{"compound": "SbSeCl", "space_group": "C2/m, no. 12", "system": "(100)-plane biaxial strain: +1%", "method": "HSE06+D3", "computed smallest direct gap [eV]": 2.008}
{"compound": "wurtzite magnesium telluride", "method": "HSE06", "computed smallest direct gap [eV]": 3.295, "measured": "band gap 3.49 eV (β, wurtzite, direct)"}
{"compound": "AgCuAl2S4", "space_group": "I-42m, no. 121", "system": "lattice fixed to that of AgCuAl2Se4", "method": "HISS", "computed smallest direct gap [eV]": 2.692}
{"compound": "ordered In0.2Ga0.2Al0.6P", "space_group": "Imm2, no. 44", "method": "HSE06", "computed smallest direct gap [eV]": 2.300}
{"compound": "Sc3AsS2Se4", "space_group": "Cm, no. 8", "system": "under uniaxial strain of +1.5% in the [010] direction", "method": "HSE06+D3(BJ)", "computed smallest direct gap [eV]": 1.578, "energy relative to the unstrained cell [meV/atom]": 1.664, "uniaxial stress, positive in tension [GPa]": 1.633}
{"compound": "Y2In2GaN5", "space_group": "R-3m, no. 166", "system": "(10-10) biaxial strain, ε∥ = -2.25%, ε⊥ = 0", "method": "evGW0@r2SCAN", "computed smallest direct gap [eV]": 2.489}
{"compound": "NaRb2TlF6", "space_group": "R-3", "system": "-1.5% biaxial strain in the (0001) plane", "method": "DD-r2SCANH", "computed smallest direct gap [eV]": 9.009}
{"compound": "ZrTiHf2O8", "space_group": "Immm", "method": "evGW0@r2SCAN", "computed smallest direct gap [eV]": 4.978}